We ran HSE06 on rhombohedral EuHf(BO3)2 (space group R-3, #148) and found that its electronic band gap at the HSE06 level is 3.34 eV.